First-principles data

Task: estimate the r²SCAN result for YMn2Ge2 (I4/mmm).
Answer: ZPE-induced relative change in equilibrium volume 0.51 % of volume, average atomic volume at 300 K 18.35 Å3/atom, ρ(300 K) 6.23 g/cm3, static bulk modulus B0 84 GPa, B(0 K) 83 GPa and B(300 K) 80 GPa
When it is measured, the density is 6.63 g/cm³ (ThCr2Si2 type, powder, 293 K, from lattice constants, neutron diffraction).